DFT results

Formula & System & Method & Remark & VBM depth below vacuum [eV] \\
\hline
tin ditelluride (SnTe2) & two-dimensional structure & r2SCAN & - & 5.4 \\
BO2N & two-dimensional structure, +0.5% in-plane uniaxial strain perpendicular to the shortest lattice vector & LDA & doubtful & 7.8 \\
GeInSbTe4 & sheet & LDA & doubtful & 5.5 \\
Zr3Se5S & two-dimensional structure & revTPSS & - & 5.8 \\
BiSbTe3 & two-dimensional structure & r2SCAN & doubtful & 5.4 \\
SnSe & sheet, on the lattice of PbSe & HSE06 & - & 4.8 \\
In4SSe5 & two-dimensional structure & HSE06@PBE & - & 6.6 \\
GeBi2Se4 & two-dimensional structure & r2SCAN & doubtful & 5.0 \\
GaTe & sheet, +6% uniaxial strain in its plane, at right angles to a shortest lattice vector & WC & - & 5.2 \\
BiTeCl & sheet, +1.6% uniaxial strain along a shortest lattice vector & PBEsol & doubtful & 5.9 \\
PbSnO2 & two-dimensional structure, uniaxial strain εxx = +1.5%, x ∥ shortest lattice vector & revPBE & doubtful & 5.4 \\
MoSe2 & sheet & TPSS & - & 5.4 \\